DFT results

amorphous Ga-Zn oxide (Ga:Zn = 1:5), Ga atom (bonded to 4 O; 3.87 Å from the defect) at an O vacancy holding one H (charge +1; as H on metal; the missing O was bonded to 1 Ga and 2 Zn; nearest metals Zn at 1.7 Å, Zn at 1.9 Å, Ga at 2.4 Å, Zn at 2.8 Å and Zn at 2.8 Å); HSE06 on r2SCAN geometries (remark: such values missed their lab check; a learned potential made the glass); quadrupole coupling C_Q of ⁷¹Ga 7.4 MHz
am-Ga2O3, Ga atom (bonded to 4 O; 3.68 Å from the defect) at interstitial H (charge -1; as H on metal; nearest metals Ga at 1.6 Å, Ga at 2.0 Å, Ga at 3.1 Å, Ga at 3.6 Å and Ga at 3.6 Å); HSE06 on r2SCAN geometries (remark: such values missed their lab check; a learned potential made the glass; usually not the lowest form at this charge); quadrupole coupling C_Q of ⁷¹Ga -18.1 MHz
amorphous In-Ga oxide (In:Ga = 1:1), Ga atom (bonded to 4 O; 2.77 Å from the defect) at an O vacancy holding one H (charge +1; as H on metal; the missing O was bonded to 1 In and 2 Ga; nearest metals Ga at 1.9 Å, In at 2.2 Å, Ga at 2.4 Å, Ga at 2.9 Å and Ga at 3.5 Å); HSE06 on r2SCAN geometries (remark: such values missed their lab check; a learned potential made the glass); quadrupole coupling C_Q of ⁷¹Ga -6.9 MHz
amorphous Ga-Zn oxide (Ga:Zn = 5:1), Ga atom (bonded to 4 O and 1 H; to 4 O without the defect; 1.76 Å from the defect) at interstitial H (charge -1; as H on metal; nearest metals Zn at 1.6 Å, Ga at 1.8 Å, Ga at 2.7 Å, Ga at 2.8 Å and Ga at 2.8 Å); LAK on r2SCAN geometries (remark: such values missed their lab check; a learned potential made the glass; usually not the lowest form at this charge); quadrupole coupling C_Q of ⁷¹Ga 15.3 MHz
amorphous In-Ga-Zn-O (In:Ga:Zn = 3:1:1), Ga atom (bonded to 4 O at 1.81 to 1.88 Å), non-defective cell, melt-quench realization 8; LAK on r2SCAN geometries (remark: such values missed their lab check; a learned potential made the glass); quadrupole coupling C_Q of ⁷¹Ga -14.3 MHz
amorphous In-Ga-Zn-O (In:Ga:Zn = 1:4:1), Ga atom (bonded to 5 O; to 4 O without the defect; 3.34 Å from the defect) at an O vacancy (charge 0; the missing O was bonded to 1 In and 2 Ga; nearest metals In at 1.2 Å, Ga at 1.6 Å, Ga at 3.2 Å, Ga at 3.3 Å and Ga at 3.4 Å); HSE06 on r2SCAN geometries (remark: such values missed their lab check; a learned potential made the glass; includes a lasting rearrangement of the glass); quadrupole coupling C_Q of ⁷¹Ga 19.2 MHz
amorphous In-Ga-Zn oxide (In:Ga:Zn = 2:1:3), Ga atom (bonded to 4 O; 3.56 Å from the defect) at an O vacancy (charge +2; the missing O was bonded to 2 Ga and 1 Zn; nearest metals Ga at 1.4 Å, Zn at 2.2 Å, Ga at 2.5 Å, Zn at 2.7 Å and Zn at 2.8 Å); LAK on r2SCAN geometries (remark: such values missed their lab check; a learned potential made the glass; includes a lasting rearrangement of the glass); quadrupole coupling C_Q of ⁷¹Ga 20.6 MHz
amorphous In-Ga mixed oxide with a molar In-to-Ga ratio of 1:5, Ga atom (bonded to 4 O; to 5 O without the defect; 3.67 Å from the defect) at an O vacancy (charge 0; the missing O was bonded to 3 Ga; nearest metals Ga at 1.5 Å, Ga at 1.8 Å, Ga at 2.4 Å, Ga at 2.9 Å and In at 3.6 Å); r2SCAN (remark: such values missed their lab check; a learned potential made the glass); quadrupole coupling C_Q of ⁷¹Ga 29.1 MHz; field-gradient asymmetry η 0.10
amorphous In-Ga-Zn-O (In:Ga:Zn = 2:3:1), Ga atom (neighbours O at 1.85, 1.92, 1.94 and 2.00 Å; H at 1.70 Å; nearest metal Ga at 2.90 Å; 1.7 Å from the defect) at interstitial H (charge -1; as H on metal; nearest metals Ga at 1.7 Å, Zn at 1.8 Å, Ga at 2.7 Å, Ga at 3.1 Å and In at 3.2 Å); HSE06 on r2SCAN geometries (remark: such values missed their lab check; a learned potential made the glass; usually not the lowest form at this charge); quadrupole coupling C_Q of ⁷¹Ga 10.7 MHz; field-gradient asymmetry η 0.64
amorphous In-Ga mixed oxide with a molar In-to-Ga ratio of 1:2, Ga atom (bonded to 5 O; 3.84 Å from the defect) at an O vacancy holding one H (charge +1; as H on metal; the missing O was bonded to 1 In and 3 Ga; nearest metals Ga at 1.9 Å, Ga at 1.9 Å, Ga at 2.2 Å, In at 2.3 Å and Ga at 3.4 Å); LAK on r2SCAN geometries (remark: such values missed their lab check; a learned potential made the glass; the sign means little, as η is near 1); quadrupole coupling C_Q of ⁷¹Ga 16.8 MHz
amorphous In-Ga-Zn-O (In:Ga:Zn = 2:1:1), Ga atom (bonded to 4 O; 3.04 Å from the defect) at an O vacancy (charge +2; the missing O was bonded to 1 In, 2 Ga and 1 Zn; nearest metals Ga at 2.1 Å, Ga at 2.3 Å, In at 2.7 Å, Ga at 3.0 Å and Zn at 3.0 Å); r2SCAN (remark: such values missed their lab check; a learned potential made the glass; includes a lasting rearrangement of the glass); quadrupole coupling C_Q of ⁷¹Ga 21.0 MHz; field-gradient asymmetry η 0.35
amorphous Ga-Zn mixed oxide with a molar Ga-to-Zn ratio of 1:1, Ga atom (bonded to 5 O; 2.64 Å from the defect) at an O vacancy holding one H (charge -1; as H on metal; the missing O was bonded to 2 Ga and 1 Zn; nearest metals Ga at 1.2 Å, Ga at 1.7 Å, Zn at 2.7 Å, Ga at 3.5 Å and Zn at 3.6 Å); r2SCAN (remark: such values missed their lab check; a learned potential made the glass; metals trap two of the electrons); quadrupole coupling C_Q of ⁷¹Ga -22.4 MHz; field-gradient asymmetry η 0.61
amorphous In-Ga-Zn oxide (In:Ga:Zn = 1:3:2), Ga atom (bonded to 5 O; to 6 O without the defect; 2.22 Å from the defect) at an O vacancy with one H 3.9 Å away (charge -1; as H on metal; the missing O was bonded to 2 Ga and 1 Zn; the metals nearest to the vacant site are Zn at 1.2 Å, Ga at 1.8 Å, Ga at 2.2 Å, Zn at 3.1 Å and Zn at 3.6 Å); LAK on r2SCAN geometries (remark: such values missed their lab check; a learned potential made the glass; metals trap two of the electrons, and in HSE06 such forms are almost never as stable as charge +1; includes a lasting rearrangement of the glass); quadrupole coupling C_Q of ⁷¹Ga -11.1 MHz
amorphous In-Ga-Zn-O (In:Ga:Zn = 1:3:6), Ga atom (bonded to 4 O at 1.84 to 1.87 Å), non-defective cell, melt-quench realization 7; LAK on r2SCAN geometries (remark: such values missed their lab check; a learned potential made the glass); quadrupole coupling C_Q of ⁷¹Ga 15.3 MHz
amorphous Ga-Zn mixed oxide with a molar Ga-to-Zn ratio of 1:2, Ga atom (neighbours O at 1.84, 1.88 and 1.91 Å; H at 1.54 Å; nearest metal Zn at 2.79 Å; 1.54 Å from the defect) at an O vacancy holding one H (charge -1; as H on metal; the missing O was bonded to 3 Ga; nearest metals Ga at 1.5 Å, Ga at 1.9 Å, Ga at 2.0 Å, Zn at 2.5 Å and Zn at 3.4 Å); r2SCAN (remark: such values missed their lab check; a learned potential made the glass; it may ionize in a larger cell; metals trap two of the electrons, and in HSE06 such forms are almost never as stable as charge +1); quadrupole coupling C_Q of ⁷¹Ga -28.5 MHz; field-gradient asymmetry η 0.19
amorphous In-Ga-Zn-O (In:Ga:Zn = 4:1:1), Ga atom (bonded to 4 O and 1 H; to 6 O without the defect; 1.74 Å from the defect) at an O vacancy with one H 3.6 Å away (charge -1; as H on metal; the missing O was bonded to 2 In, 1 Ga and 1 Zn; the metals nearest to the vacant site are Zn at 1.8 Å, In at 1.8 Å, Zn at 2.5 Å, In at 2.7 Å and In at 3.5 Å); HSE06 on r2SCAN geometries (remark: such values missed their lab check; a learned potential made the glass; it may ionize in a larger cell; metals trap two of the electrons, and in HSE06 such forms are almost never as stable as charge +1); quadrupole coupling C_Q of ⁷¹Ga -19.1 MHz
amorphous In-Ga-Zn-O (In:Ga:Zn = 3:2:1), Ga atom (neighbours O at 1.83, 1.84, 2.06 and 2.30 Å; H at 1.59 Å; nearest metal Zn at 3.00 Å; 1.59 Å from the defect) at an O vacancy holding one H (charge -1; as H on metal; the missing O was bonded to 2 In and 2 Ga; nearest metals Ga at 1.6 Å, In at 2.1 Å, Ga at 2.2 Å, In at 2.8 Å and Zn at 3.4 Å); LAK on r2SCAN geometries (remark: such values missed their lab check; a learned potential made the glass; it may ionize in a larger cell; metals trap two of the electrons, and in HSE06 such forms are almost never as stable as charge +1); quadrupole coupling C_Q of ⁷¹Ga 32.5 MHz; field-gradient asymmetry η 0.50
amorphous In-Ga mixed oxide with a molar In-to-Ga ratio of 2:1, Ga atom (bonded to 4 O at 1.84 to 1.87 Å), non-defective cell, melt-quench realization 3; r2SCAN with semicore states (remark: such values missed their lab check; a learned potential made the glass); quadrupole coupling C_Q of ⁷¹Ga 19.6 MHz
amorphous Ga-Zn mixed oxide with a molar Ga-to-Zn ratio of 2:1, Ga atom (bonded to 4 O; 3.33 Å from the defect) at interstitial H (charge +1; as a hydroxyl; nearest metals Ga at 2.3 Å, Ga at 2.4 Å, Ga at 2.6 Å, Ga at 3.3 Å and Ga at 3.3 Å); r2SCAN (remark: such values missed their lab check; a learned potential made the glass); quadrupole coupling C_Q of ⁷¹Ga -6.5 MHz; field-gradient asymmetry η 0.16
amorphous In-Ga-Zn-O (In:Ga:Zn = 1:2:1), Ga atom (neighbours O at 1.90, 1.92, 1.99 and 2.01 Å; H at 1.63 Å; nearest metal Ga at 2.84 Å; 1.63 Å from the defect) at interstitial H (charge -1; as H on metal; nearest metals Ga at 1.6 Å, Ga at 1.8 Å, Ga at 2.8 Å, In at 3.0 Å and Ga at 3.2 Å); HSE06 on r2SCAN geometries (remark: such values missed their lab check; a learned potential made the glass; usually not the lowest form at this charge); quadrupole coupling C_Q of ⁷¹Ga 14.1 MHz; field-gradient asymmetry η 0.20
amorphous In-Ga mixed oxide with a molar In-to-Ga ratio of 3:1, Ga atom (bonded to 4 O at 1.83 to 1.87 Å), non-defective cell, melt-quench realization 6; r2SCAN with semicore states (remark: such values missed their lab check; a learned potential made the glass); quadrupole coupling C_Q of ⁷¹Ga -15.8 MHz
amorphous In-Ga-Zn oxide (In:Ga:Zn = 1:1:4), Ga atom (bonded to 5 O; 3.84 Å from the defect) at an O vacancy (charge 0; the missing O was bonded to 4 Zn; nearest metals Zn at 1.6 Å, Zn at 1.7 Å, Zn at 1.8 Å, Zn at 1.8 Å and Ga at 3.5 Å); LAK on r2SCAN geometries (remark: such values missed their lab check; a learned potential made the glass); quadrupole coupling C_Q of ⁷¹Ga -23.5 MHz